wurtzite AlN in P63mc, Ru on Al's site, charge -2, spin 3/2, about C3v symmetry, nucleus: Al with 4 N at 1.82 to 1.93 Å, 2.91 Å from the atom with the most spin, mean of 3 alike by HSE06 -> ²⁷Al CQ -6.74 MHz, ηQ 0.62, N↑ − N↓ in the atom's Voronoi cell 0.014 electrons, s-orbital spin population in the atom's PAW sphere 0.001 electrons, spin-up minus spin-down p occupation in the atom's PAW sphere 0.001 electrons, atomic d spin population ρd (PAW sphere) 0.002 electrons
sapphire (aluminium oxide), Y at the Al position paired with La at the Al position, charge -1, spin 1/2, about C1 symmetry, nucleus: Al with 6 O at 1.78 to 2.06 Å, 4.89 Å from the atom with the most spin by HSE06 -> ²⁷Al CQ -13.7 MHz, ηQ 0.08, N↑ − N↓ in the atom's Voronoi cell 0.008 electrons, s-orbital spin population in the atom's PAW sphere 0.005 electrons, spin-up minus spin-down p occupation in the atom's PAW sphere 0.003 electrons, atomic d spin population ρd (PAW sphere) 0.001 electrons